DFT results

* Σ9 (114)[1$\bar{1}$0] symmetric tilt bicrystal of bcc W with interstitial O at the grain boundary, one O atom per 0.21 nm² of boundary, pulled along its normal at 0 K with the lateral lattice held, 34-site bicrystal 4.5 Å across at its narrowest with boundaries 13 Å apart: DFT (PBEsol) (remark: not checked against measurements; the boundary with O rearranged before its highest stress) change in ideal tensile strength (ITS) with respect to the undoped grain boundary -17.8 %
* substitutionally Pb-doped Σ5 (210)[001] symmetric tilt GB in fcc Cu, one Pb atom per 0.14 nm² of boundary, pulled along its normal at 0 K with the lateral lattice held, 30-site bicrystal 3.6 Å across at its narrowest with boundaries 12 Å apart: RPBE (remark: not checked against measurements) change in ideal tensile strength (ITS) with respect to the undoped grain boundary -53.8 %